Computed values

With PET-MAD-S 1.6 (machine-learned potential), we obtain for rhombohedral Pd2Zn3 (space group #166) an atomic volume of 14.1 Å3/atom.